DFT results

r²SCAN+rVV10 run on NH2- and NH-covered beta-phase Si3N4(0001) (6.0 and 6.0 per nm², respectively), C atom (in a molecule with no bond to the surface; bonded to 4 C) of intact adsorbed tBuCOOH, adsorption density 0.67 nm⁻² finished: shortest bond length C-C = 1.53 Å, longest bond length C-C = 1.54 Å, height above the adsorbate-free surface's top heavy atom = 3.4 Å
r²SCAN+rVV10 run on anatase TiO2(001) hydroxylated to 4.7 terminal OH groups/nm², C atom (in C12H21O2Ti; bonded to 3 C and Ti; one of 5 alike) of the adsorbed product of the step O-H* + Ti(C5Me5)(OMe)3 → O-Ti(C5Me5)(OMe)2* + MeOH, adsorption density 0.78 nm⁻² (remark: the real surface's full reconstruction is left out; the product may have lower forms) finished: shortest bond length C-C = 1.41 Å, longest bond length C-C = 1.49 Å, bond length C-Ti = 2.38 Å, height above the adsorbate-free surface's top heavy atom = 3.4 Å
r²SCAN+rVV10 run on Pt(111) with one fcc-bound O atom per four top-layer Pt atoms (2×2 periodicity), C atom (in C9H9O3Ru; bonded to 3 C and Ru; one of 2 alike) of the adsorbed product of the step Ru(dmbd)(CO)3 → C9H9O3Ru* + H* (Ru(dmbd)(CO)3 dissociates at a C-H bond of one of the diene's methyls; dmbd = 2,3-dimethylbutadiene), adsorption density 0.94 nm⁻² (remark: the program warned about the relaxation's electronic state; the product may have lower forms) finished: shortest bond length C-C = 1.43 Å, longest bond length C-C = 1.47 Å, bond length C-Ru = 2.45 Å, height above the adsorbate-free surface's top heavy atom = 1.9 Å
r²SCAN+rVV10 run on bare Ru(0001), C atom (bonded to H and 2 C, and to 2 Ru of the surface) of intact adsorbed (benzene)(1,3-cyclohexadiene)ruthenium, coverage 0.99 per nm² (remark: partly dissociated, with a bond stretched by over 18%) finished: shortest bond length C-C = 1.45 Å, longest bond length C-C = 1.46 Å
r²SCAN+rVV10 run on amorphous Al2O3 with 7.2 OH groups/nm², C atom (bonded to 3 C and Hf; one of 2 alike) of intact adsorbed Hf(MeCp)2Me(OMe), adsorption density 0.45 nm⁻² (remark: one small patch, and a learned potential made the glass; the surface is metastable, as it has a lower form; a bond of the surface opens) finished: shortest bond length C-C = 1.41 Å, longest bond length C-C = 1.49 Å, bond length C-Hf = 2.60 Å, height above the adsorbate-free surface's top heavy atom = 1.8 Å